Simulation summary

a free-standing (010) film of 6 cation layers cut from polar orthorhombic (Pca21) Hf0.5Zr0.5O2, polar axis c, Hf and Zr in alternate planes, with 1 × (O added as a peroxide) on each face per 27 Å² cell / r2SCAN on r2SCAN+rVV10 geometries (remark: not checked against measurements) / γ_surf (mean of both faces, relative to the crystal and free O2 at 0 K) 2.01 J m-2 / excess energy over the bulk monoclinic (P21/c) polymorph and free O2 molecules at 0 K 610.6 meV per cation / bulk energy difference ΔE, parent phase minus monoclinic (P21/c) phase 54.6 meV per cation / energy change on O2 uptake by the bare film to form peroxide, per oxygen atom added (negative if favored) 0.084 eV / magnitude of the vacuum-level step across the film 0.11 eV
VAl3 (I4/mmm), (101) surface, outer planes as cut: Al/Al/V/Al at depths of 0.0/0.9/1.7/2.6 Å, axes: 3.8 × 3.8 × 8.3 Å / RPBE//rev-vdW-DF2 (remark: not checked against measurements) / γ_surf (at mid-range chemical potentials) 1.68 J m-2
a free-standing (10-10) film of 12 cation layers cut from α (corundum, R-3c) Al2O3, indexed on a 4.8 × 4.8 × 13.0 Å cell, with 2 × (O replaced by 2 F) on each face per 62 Å² cell / PBEsol on r2SCAN+rVV10 geometries (remark: not checked against measurements) / γ_surf (mean of both faces, relative to the crystal and free HF and H2O at 0 K) 1.05 J m-2 / energy relative to the bulk α (corundum, R-3c) phase and free HF and H2O at 0 K 167.5 meV per cation / E(products) − E(reactants) per O replaced by 2 F when the clean slab reacts with HF and liberates H2O -2.400 eV / magnitude of the vacuum-level step across the film 0.69 eV
free-standing (110) film of 10 cation layers cut from zinc blende (F-43m) AlN, indexed on a 4.4 × 4.4 × 4.4 Å cell, 2×2 cell, with 3 H2O taken up on each face per 54 Å² cell / one-shot HSE06 on r2SCAN+rVV10 orbitals and geometries (remark: the same calculation in r2SCAN+rVV10 missed its lab check) / γ_surf (mean of both faces, relative to the crystal and free H2O at 0 K) -0.40 J m-2 / E_ads per H2O on the clean slab (negative if exothermic) -3.201 eV
free-standing rutile (P42/mnm) SnO2(101) slab with 7 cation layers, bare / r2SCAN on r2SCAN+rVV10 geometries (remark: not checked against measurements) / γ_surf (mean of both faces) 1.72 J m-2 / ΔE vs. bulk rutile (P42/mnm) 417.6 meV per cation / magnitude of the vacuum-level step across the film 0.00 eV
slab model of the monoclinic ZrO2 (110) surface (P21/c, free-standing, 10 cation layers), bare / PBEsol on r2SCAN+rVV10 geometries (remark: not checked against measurements) / γ_surf (mean of both faces) 1.38 J m-2 / ΔE_tot w.r.t. the bulk P21/c phase 330.7 meV per cation / magnitude of the vacuum-level step across the film 0.00 eV
unsupported (0001) nanosheet of 6 cation layers taken from the wurtzite polymorph of GaN (P6_3mc), 2×2 cell, with 3 × (F⁻ added on the positive face and H⁺ added on the negative face) per 35 Å² cell / one-shot HSE06 on r2SCAN+rVV10 orbitals and geometries (remark: not checked against measurements) / γ_surf (mean of both faces, relative to the crystal and free HF at 0 K) 0.17 J m-2 / total energy referenced to the bulk P63mc wurtzite crystal and isolated HF molecules (T = 0 K) 31.1 meV per cation
isolated slab with 6 metal-atom layers built from bulk antipolar Pbca HfO2 in the (100) orientation, indexed on a 10.0 × 5.2 × 5.0 Å cell, at -3% biaxial strain, bare / PBEsol on r2SCAN+rVV10 geometries (remark: not checked against measurements; it may have no barrier to the lower form; only metastable) / γ_surf (mean of both faces, relative to the equally strained crystal) 2.04 J m-2 / total energy referenced to the zero-strain bulk monoclinic phase (space group P21/c) 649.4 meV per cation / magnitude of the vacuum-level step across the film 0.00 eV
Cu (Fm-3m), (7 -1 1) surface, unreconstructed, vicinal to (100) / RPBE on rescaled PBEsol geometries (remark: not checked against measurements) / γ_surf 1.28 J m-2
cubic cobalt monosilicide (P2_13), (201)-oriented surface, outer planes as cut: Co/Co/Si/Si at depths of 0.0/0.2/0.3/0.6 Å / optB88-vdW//rev-vdW-DF2 (remark: not checked against measurements) / γ_surf 2.56 J m-2
a free-standing (100) film of 6 cation layers cut from brookite (Pbca) TiO2, indexed on a 9.2 × 5.4 × 5.1 Å cell, with 1 × (3 O replaced by 2 N) on each face per 28 Å² cell / LDA on r2SCAN+rVV10 geometries (remark: not checked against measurements) / γ_surf (mean of both faces, relative to the crystal and free NH3 and H2O at 0 K) 3.88 J m-2 / energy to replace 3 O of the bare film with 2 N, using NH3 and producing H2O (negative if favored) 4.655 eV / magnitude of the vacuum-level step across the film 0.00 eV
Ni2Al3 (P-3m1), (0001) surface, outer planes as cut: Al/Ni/Al/Ni at depths of 0.0/1.0/1.7/2.4 Å, axes: 4.0 × 4.0 × 4.9 Å / optB88-vdW//rev-vdW-DF2 (remark: not checked against measurements) / γ_surf 1.75 J m-2
free-standing α-Ga2O3 in the corundum structure (R-3c, (01-12) slab, thickness = 8 cation layers), indexed on a 5.0 × 5.0 × 13.4 Å cell, bare / LDA on r2SCAN+rVV10 geometries (remark: not checked against measurements) / γ_surf (mean of both faces) 1.60 J m-2 / energy relative to the bulk β (C2/m) phase 325.3 meV per cation / energy of the crystal that it was cut from relative to the bulk β (C2/m) phase -6.1 meV per cation / magnitude of the vacuum-level step across the film 0.00 eV
cubic platinum dialuminide (Fm-3m), (221)-oriented surface, outer planes as cut: Pt/Al2/Pt/Al2 at depths of 0.0/0.5/1.0/1.5 Å / optB88-vdW//rev-vdW-DF2 (remark: not checked against measurements) / γ_surf (at mid-range chemical potentials) 1.63 J m-2
cubic titanium(III) nitride (Fm-3m), (9 -1 1) surface, unreconstructed, vicinal to (100), lowest-energy edge termination in PBEsol at midway chemical potentials, whose least coordinated atom is N with 3 neighbours, with 0.5 more N atoms per period than the crystal and its terraces would have / r2SCAN+rVV10 on rescaled PBEsol geometries (remark: not checked against measurements) / γ_surf (chemical potentials midway between the pure elements' limits) 2.10 J m-2
orthorhombic iridium monosilicide (Pnma), (201)-oriented surface, outer planes as cut: Ir/IrSi/IrSi/Ir at depths of 0.0/0.2/1.2/1.5 Å, axes: 5.6 × 3.3 × 6.3 Å / RPBE//rev-vdW-DF2 (remark: not checked against measurements) / γ_surf (at mid-range chemical potentials) 2.40 J m-2
a free-standing (10-10) film of 6 cation layers cut from wurtzite (P63mc) ZnO, 2×1 cell, with 2 HCl taken up on each face per 34 Å² cell / r2SCAN on r2SCAN+rVV10 geometries (remark: not checked against measurements) / γ_surf (mean of both faces, relative to the crystal and free HCl at 0 K) -0.68 J m-2 / total energy referenced to the bulk P63mc wurtzite crystal and isolated HCl molecules (T = 0 K) -118.4 meV per cation / E_ads per HCl on the clean slab (negative if exothermic) -1.882 eV
NbSi2 (P6422), (10-10) surface, outer planes as cut: Nb2/Si/Si2/Nb at depths of 0.0/0.8/1.4/2.1 Å / r2SCAN+rVV10//rev-vdW-DF2 (remark: not checked against measurements) / γ_surf (at mid-range chemical potentials) 3.37 J m-2
free-standing rutile (P42/mnm) GeO2(001) slab with 6 cation layers, bare / LDA on r2SCAN+rVV10 geometries (remark: not checked against measurements) / γ_surf (mean of both faces) 2.43 J m-2 / ΔE vs. bulk rutile (P42/mnm) 980.6 meV per cation / magnitude of the vacuum-level step across the film 0.00 eV
orthorhombic platinum monosilicide (Pnma), (102)-oriented surface, outer planes as cut: Pt/Si/Pt/Si at depths of 0.0/0.6/0.7/1.0 Å, axes: 5.7 × 3.6 × 6.0 Å / rev-vdW-DF2 (remark: not checked against measurements) / γ_surf 1.69 J m-2